First-principles data

r²SCAN on r²SCAN+rVV10 geometries run on hydroxylated monoclinic HfO2(-111) surface (2.3 terminal OH/nm², 2.3 bridging OH/nm²), surface Hf atom (bonded to 6 O and H; 1.9 Å below the adsorbate-free surface's top heavy atom; one of 2 alike) beside reacted B2H6 (rearranged), adsorbate coverage of 0.76 per nm² (remark: other products may be lower) finished: initial-state Bader charge of Hf (no core hole) = 2.62 e, Bader charge of Hf with the core hole (hole charge included) = 2.75 e, range of initial-state Hf 4f7/2 core-level shifts among like atoms (max − min) = 0.14 eV